Computed values

Task: estimate the PBEsol result for VO2(B) (space group C2/m).
Answer: mean distance from the V site to its first shell of neighbours 1.902 Å

Q: What does PBE give for V2PtNiSi4 (space group Pm)?
A: The mean distance from the V site to its first shell of neighbours is 2.577 Å.

Task: estimate the PBEsol result for Pt$_4$Ni$_4$Ge$_3$V$_5$ (space group Pm).
Answer: mean distance from the V site to its first shell of neighbours 2.608 Å

Task: estimate the PBE result for the vanadium oxide V$_5$O$_{12}$ (space group C2).
Answer: mean distance from the V site to its first shell of neighbours 1.890 Å

Task: estimate the PBEsol result for VSiC$_2$ (space group Pm).
Answer: mean distance from the V site to its first shell of neighbours 2.097 Å

Task: estimate the r2SCAN result for V$_2$NbCN$_2$ (space group Pm).
Answer: mean distance from the V site to its first shell of neighbours 2.018 Å

Q: What does PBE give for AgSbV$_2$O$_6$ (space group R3) (remark: doubtful: the result may have an error that comes from the set-up or the analysis)?
A: The mean distance from the V site to its first shell of neighbours is 1.910 Å.